Calculated properties

PBEsol+DMFT gives ScNbMnFe (No. 129) a highest long-lived on-site d-electron moment in the paramagnetic (PM) phase of 0.469 μB, a largest instantaneous d-electron local moment of 1.927 μB and a ratio of the quasiparticle effective mass to the band mass of 1.433.
PBEsol+DMFT predicts that YNiGeSi (No. 63) has a highest long-lived on-site d-electron moment in the paramagnetic (PM) phase of 0.030 μB, a largest instantaneous d-electron local moment of 0.967 μB and a ratio of the quasiparticle effective mass to the band mass of 1.057.
PBEsol+DMFT gives Zr3Pt2NiGe3 (P3m1) a highest long-lived on-site d-electron moment in the paramagnetic (PM) phase of 0.020 μB and a largest instantaneous d-electron local moment of 1.018 μB.
PBEsol+DMFT predicts that ErZrCo2 (No. 225) (+3% biaxial strain parallel to (110), zero out-of-plane strain) has a highest long-lived on-site d-electron moment in the paramagnetic (PM) phase of 0.465 μB, a largest instantaneous d-electron local moment of 1.496 μB and a ratio of the quasiparticle effective mass to the band mass of 1.806.
PBEsol+DMFT gives Ta3Mn5Co3Zn (No. 156) a highest long-lived on-site d-electron moment in the paramagnetic (PM) phase of 0.721 μB, a largest instantaneous d-electron local moment of 2.121 μB and a ratio of the quasiparticle effective mass to the band mass of 1.534.
PBEsol+DMFT gives Ta2TiGe3C6 (No. 156) a highest long-lived on-site d-electron moment in the paramagnetic (PM) phase of 0.060 μB, a largest instantaneous d-electron local moment of 1.457 μB and a ratio of the quasiparticle effective mass to the band mass of 1.020.
PBEsol+DMFT gives Ba2Ni2Pd2Sb3 (I-4m2) (remark: doubtful: differences from other cells or methods may come from unequal k-meshes, smearings or other settings) a highest long-lived on-site d-electron moment in the paramagnetic (PM) phase of 0.412 μB, a largest instantaneous d-electron local moment of 0.977 μB and a ratio of the quasiparticle effective mass to the band mass of 1.810.
PBEsol+DMFT predicts that Ba2MnS3 (No. 62) (constrained to the Ba2ZnS3 lattice) has a highest long-lived on-site d-electron moment in the paramagnetic (PM) phase of 4.707 μB and a largest instantaneous d-electron local moment of 4.739 μB.
PBEsol+DMFT predicts that TaNiCo4 (No. 216) (constrained to the TaIrCo4 lattice) has a highest long-lived on-site d-electron moment in the paramagnetic (PM) phase of 0.488 μB, a largest instantaneous d-electron local moment of 1.510 μB and a ratio of the quasiparticle effective mass to the band mass of 1.845.
PBEsol+DMFT gives Hf3Ti3CoSeS (No. 174) ((0001)-plane biaxial strain: +1.6%) a highest long-lived on-site d-electron moment in the paramagnetic (PM) phase of 0.115 μB, a largest instantaneous d-electron local moment of 1.615 μB and a ratio of the quasiparticle effective mass to the band mass of 1.152.
PBEsol+DMFT gives α-molybdenum diboride (No. 191) ((11-20)-plane biaxial strain: -1.5%) a highest long-lived on-site d-electron moment in the paramagnetic (PM) phase of 0.151 μB, a largest instantaneous d-electron local moment of 1.740 μB and a ratio of the quasiparticle effective mass to the band mass of 1.132.
PBEsol+DMFT predicts that Mn3AsCl2Br (No. 6) has a highest long-lived on-site d-electron moment in the paramagnetic (PM) phase of 4.829 μB and a largest instantaneous d-electron local moment of 4.846 μB.
PBEsol+DMFT gives Mg2Fe3Ga (No. 166) a highest long-lived on-site d-electron moment in the paramagnetic (PM) phase of 1.799 μB, a largest instantaneous d-electron local moment of 2.322 μB and a ratio of the quasiparticle effective mass to the band mass of 4.644.
PBEsol+DMFT gives GdCo2Ge2 (I4/mmm) (on the lattice of NpCo2Ge2) a highest long-lived on-site d-electron moment in the paramagnetic (PM) phase of 0.182 μB, a largest instantaneous d-electron local moment of 1.408 μB and a ratio of the quasiparticle effective mass to the band mass of 1.307.
PBEsol+DMFT gives PdAgBr6 (No. 12) ((001)-plane biaxial strain: +1.5%) a highest long-lived on-site d-electron moment in the paramagnetic (PM) phase of 0.034 μB, a largest instantaneous d-electron local moment of 0.990 μB and a ratio of the quasiparticle effective mass to the band mass of 1.004.
PBEsol+DMFT gives MoMnFeZn (No. 216) ((001)-plane biaxial strain: -4.5%) a highest long-lived on-site d-electron moment in the paramagnetic (PM) phase of 1.317 μB, a largest instantaneous d-electron local moment of 2.334 μB and a ratio of the quasiparticle effective mass to the band mass of 2.196.
PBEsol+DMFT gives BaSrScFeO6 (F-43m) a highest long-lived on-site d-electron moment in the paramagnetic (PM) phase of 2.887 μB and a largest instantaneous d-electron local moment of 3.146 μB.
PBEsol+DMFT gives Ba2YFe3O8 (P4/mmm) a highest long-lived on-site d-electron moment in the paramagnetic (PM) phase of 4.656 μB and a largest instantaneous d-electron local moment of 4.688 μB.
PBEsol+DMFT gives Mg2AlVO6 (R3) a highest long-lived on-site d-electron moment in the paramagnetic (PM) phase of 0.000 μB and a largest instantaneous d-electron local moment of 1.432 μB.
PBEsol+DMFT predicts that Co3Si (No. 194) (+3% uniaxial strain parallel to [1-100]) has a highest long-lived on-site d-electron moment in the paramagnetic (PM) phase of 0.306 μB, a largest instantaneous d-electron local moment of 1.445 μB and a ratio of the quasiparticle effective mass to the band mass of 1.567.
PBEsol+DMFT gives BaIrRhO6 (P-31c) a highest long-lived on-site d-electron moment in the paramagnetic (PM) phase of 0.000 μB, a largest instantaneous d-electron local moment of 1.281 μB and a ratio of the quasiparticle effective mass to the band mass of 1.013.
PBEsol+DMFT predicts that Ca2Fe2N3 (C2/m) (-2.4% uniaxial strain along [010], other dimensions held) has a highest long-lived on-site d-electron moment in the paramagnetic (PM) phase of 0.924 μB, a largest instantaneous d-electron local moment of 2.130 μB and a ratio of the quasiparticle effective mass to the band mass of 1.998.
PBEsol+DMFT predicts that Ti2FeIr2PdAl2 (P-4m2) has a highest long-lived on-site d-electron moment in the paramagnetic (PM) phase of 0.591 μB, a largest instantaneous d-electron local moment of 1.759 μB and a ratio of the quasiparticle effective mass to the band mass of 1.457.
PBEsol+DMFT gives AgCo7 (P-6m2) a highest long-lived on-site d-electron moment in the paramagnetic (PM) phase of 1.014 μB, a largest instantaneous d-electron local moment of 1.678 μB and a ratio of the quasiparticle effective mass to the band mass of 2.838.